Computed values

compound & symmetry & case & functional & remark & result \\
\hline
HfO2 & Pca21 & Ti on Hf's site next to interstitial H, charge +2, spin 1/2, about C1 symmetry, nucleus: O with 3 Hf at 2.06 to 2.17 Å, 2.77 Å from the atom with the most spin & r2SCAN on HSE06 geometries & the electron may be partly the host's own; in a test radical the isotropic part was over 25% off the all-electron value & ¹⁷O isotropic hyperfine coupling constant -5.90 MHz; electron–nuclear dipolar coupling constant T for ¹⁷O (A∥ = A_iso + 2T) -5.79 MHz \\
alpha-quartz silica & - & substitutional tin impurity at the silicon site adjacent to a substitutional magnesium impurity at the silicon site, charge -1, spin 1/2, about C1 symmetry, nucleus: Si with 4 O at 1.60 to 1.62 Å, 4.62 Å from the atom with the most spin & PBEsol on HSE06 geometries & HSE06, which gave the structure, may spread the hole too far & Voronoi atomic spin population ρ 0.000 electrons \\
splitting of an acac ligand from adsorbed Ru(acac)3, giving adsorbed Ru(acac)2 and co-adsorbed acac, on the ruthenium (0001) surface precovered with 3.1 C2H5 per square nanometre & - & 1.59 nm² cell, acac: acetylacetonate & RPBE//rev-vdW-DF2 & a lower path may have been missed; only an estimate, as no saddle converged; the reactant is unbound in this method, so this means little & intrinsic activation energy of the surface step, from the adsorbed reactant 1.36 eV \\
sapphire (alumina) & - & substitutional yttrium impurity at the aluminum site adjacent to a substitutional chlorine impurity at the oxygen site, charge +2, spin 1/2, about C1 symmetry, nucleus: O with 4 Al at 1.87 to 2.01 Å, 2.47 Å from the atom with the most spin & DD-PBE0 on HSE06 geometries & the sign means little, as η is near 1 & electric quadrupole interaction constant eQV_zz/h of O-17 -1.28 MHz \\
gas-phase reaction In(OAc)3 → In(OAc)2 + OAc & - & - & a collision-limit estimate on ωB97M-V//PBE0-D3(BJ) & not checked against measurements & upper-bound log10 k(p→∞) at 200 °C, with k in s⁻¹ -25.1; upper-bound log10 k(p→∞) at 300 °C, with k in s⁻¹ -17.1; upper-bound log10 k(p→∞) at 400 °C, with k in s⁻¹ -11.5 \\
wurtzite AlN & P63mc & Ge on Al's site next to a vacancy of Al, charge +1, spin 3/2, about Cs symmetry, nucleus: Al with 4 N at 1.87 to 1.89 Å, 1.88 Å from the atom with the most spin, mean of 2 alike & PBEsol on HSE06 geometries & - & Voronoi atomic spin population ρ 0.002 electrons \\
N2TaTi & I41/amd, #141 & interstitial oxygen (O_i) diffusion, via kick-out of N by O, along the fastest diffusion direction, [001] & r2SCAN + harmonic transition-state theory & not checked against measurements; the real crystal is probably full of vacancies, unlike this ideal one; one saddle of the network is mostly a move of host atoms, with an assumed prefactor; most of the impurity would be trapped at vacancies, so a measured diffusivity would be lower & base-10 logarithm of the diffusivity D (m²/s) at 100 °C -20.4; base-10 logarithm of the diffusivity D (m²/s) at 400 °C -14.2; base-10 logarithm of the diffusivity D (m²/s) at 800 °C -11.3; activation energy for diffusion from the Arrhenius slope at 400 °C 1.03 eV; log₁₀[D₀/(m² s⁻¹)] at 400 °C -6.5 \\
4H-silicon carbide & P63mc, #186 & substitutional scandium impurity at the silicon site adjacent to carbon on the silicon site, polytype 4H, defect charge -1, Si position with 4-fold C coordination at 1.88-1.89 Å & r²SCAN & such values missed their lab check & C 1s EB(defective) − EB(pristine) in the initial-state picture for an atom 1.1 Å from the defect centre -0.66 eV; C 1s EB(defective) − EB(pristine) in the initial-state picture for an atom 1.5 Å from the defect centre 3.12 eV; initial-state C 1s core-level shift (CLS) in binding energy vs. pristine bulk, mean over 2 atoms 2.3 Å from the defect centre 0.45 eV; initial-state Si 2p core-level shift (CLS) in binding energy vs. pristine bulk, mean over 2 atoms 2.6 Å from the defect centre -0.44 eV; C 1s EB(defective) − EB(pristine) in the initial-state picture for an atom 2.6 Å from the defect centre -1.25 eV; C 1s EB(defective) − EB(pristine) in the initial-state picture for an atom 2.7 Å from the defect centre -1.36 eV \\
reaction IrCp(CO)2* → Ir(CO)2* + (Cp)* on Ir(100) & - & - & harmonic transition-state theory on RPBE//rev-vdW-DF2 & an adsorbate's ring lies on the surface, and has nearly left its metal; it probably has a faster way to split & log₁₀ of the forward rate constant kf (s⁻¹) at 200 °C 6.9; log₁₀ of the forward rate constant kf (s⁻¹) at 300 °C 8.0; log₁₀ of the forward rate constant kf (s⁻¹) at 400 °C 8.8 \\
monoclinic zirconia & P21/c, #14 & substitutional yttrium impurity at the zirconium site adjacent to a substitutional yttrium impurity at the zirconium site, charge state -1, total spin 1/2, approximate point group C1 & r2SCAN on HSE06 geometries & this charge is never the stable one & summed spin population Σρ(O) 1.04 electrons; summed spin population Σρ(Y) -0.01 electrons; summed spin population Σρ(Zr) -0.03 electrons \\
a-InGaZnO4 functionalized with OH at 6.9 groups/nm² & - & Cl atom (in Cl2HOSi; bonded to Si; one of 2 alike) of the adsorbed product of the step O-SiCl3* + H2O → O-SiCl2(OH)* + HCl (earlier: SiCl4 binds at O-H and loses Cl as HCl), coverage 0.86 × 10¹⁴ cm⁻² & PBEsol ΔSCF on r2SCAN+rVV10 geometries & not checked against measurements; one small patch, and a learned potential made the glass; the surface is metastable, as it has a lower form; the product may have lower forms & Cl 2p3/2 XPS chemical shift referenced to the Cl atom bonded to Si in the free SiCl4 molecule -1.75 eV \\
bare Mo(110) slab & - & one impact of a neutral 75 eV Ar atom, θ = 0° from the surface normal, impact parameter b = 0.87 Å (Mo, top layer) and 0.84 Å (Mo, depth 2.1 Å), T_slab = 0 K, depth = 0 at the topmost host atom, negative above & r2SCAN molecular dynamics & one trajectory, not a mean & projectile nearest-neighbour distance after 23.5 fs 1.77 Å; projectile nearest-neighbour distance after 41 fs 1.83 Å; projectile nearest-neighbour distance after 99.6 fs 3.16 Å; projectile nearest-neighbour distance after 159.3 fs 3.89 Å; projectile nearest-neighbour distance after 197.3 fs 4.45 Å \\